DFT results

- ordered Ge0.5Si0.5O2 (space group I4_1md, tetragonal), point defect H_{i}^×, 48-atom supercell, elemental reference states: r²SCAN formation energy E_f 3.6 eV
- Cd3ZnO4 (space group Cmmm), neutral Zn vacancy, 32-atom cell, from the pure elements: r²SCAN+D3(BJ)-ATM (remark: doubtful: it includes the strain energy of another functional's geometry) formation energy E_f 4.6 eV
- YTi2Al4 (space group I4/mmm, tetragonal), point defect v_{Ti}^×, 28-atom supercell, elemental reference states: r²SCAN+rVV10 formation energy E_f 2.6 eV
- La9ScSn2 (space group P4/mmm, tetragonal), point defect H_{i}^×, 24-atom supercell, elemental reference states: TM (remark: doubtful: it includes the strain energy of another functional's geometry) formation energy E_f -0.9 eV